{"formula": "reduced-density amorphous InGaZnO₄ (ρ = 5.24 g cm⁻³)", "case": "In atom (bonded to 6 O; to 5 O without the defect; 3.64 Å from the defect) at interstitial H (charge -1; as a hydroxyl; nearest metals Zn at 2.5 Å, Ga at 2.5 Å, In at 2.6 Å, In at 2.7 Å and Zn at 3.0 Å)", "xc": "r²SCAN", "remark": "not checked against measurements; a learned potential made the glass; metals trap two of the electrons, and in HSE06 such forms are almost never as stable as charge +1; includes a lasting rearrangement of the glass; without the cell's charged background, about 0.2 eV higher per unit of positive charge; with the core hole its sign may differ", "initial-state indium 1s core-electron binding energy minus its mean value in the film without defects [eV]": -0.67, "In 1s BE shift (initial state only, same atom, defective minus pristine) [eV]": 0.00}
{"formula": "gas-phase reaction Ba(dmap)2 + H2O → Ba(OH)(dmap) + Hdmap", "case": "dmap: 1-dimethylamino-2-propoxo", "xc": "r2SCAN-D4//PBE0-D3(BJ)", "remark": "not checked against measurements", "reaction enthalpy at 298 K [kJ/mol]": 40.0}
{"formula": "Al(acac)Cl* + Cl* formation from Al(acac)Cl₂* at the Al/Sc-terminated (111) facet of Al₃Sc", "case": "acac: acetylacetonate", "xc": "harmonic transition-state theory on rev-vdW-DF2", "remark": "this method missed its lab check on barriers", "log10(k1/s⁻¹), forward step, T = 200 °C": 9.6, "log10(k1/s⁻¹), forward step, T = 300 °C": 10.2, "log10(k1/s⁻¹), forward step, T = 400 °C": 10.6, "lg(k_rev/s⁻¹) at 300 °C, site-normalised, unit coverages": 10.9, "log10 of the reactive sticking coefficient at 300 °C": 0.0}
{"formula": "(001) face of bare monoclinic HfO₂", "case": "ordered monolayer of the amine C4H11N (R-NH2 → RNH2*, R = butyl), 2.53 molecules per nm², 2 per cell", "xc": "rev-vdW-DF2", "remark": "this kind of calculation missed its lab check; includes a rearrangement of the surface", "SAM thickness (uncoated surface's top atom to molecules' top atom, H atoms excluded) [Å]": 3.6}